Calculated properties

formula & space group & functional & result \\
\hline
Y4Pt & I4/m & r2SCAN meta-GGA & ΔHf -0.53 eV per atom \\
TiSb (titanium monoantimonide) & P63/mmc & r2SCAN meta-GGA & mean Bader charge on titanium atoms 1.29 e; mean Bader charge on antimony atoms -1.29 e \\
C8H3Cl3N2O2 & P-1 & r²SCAN+rVV10 & ΔHf -0.24 eV per atom \\
Ba2HI2Cl & P-4m2 & r²SCAN+rVV10 & computed direct band gap 3.40 eV; computed Eg^SOC 3.34 eV \\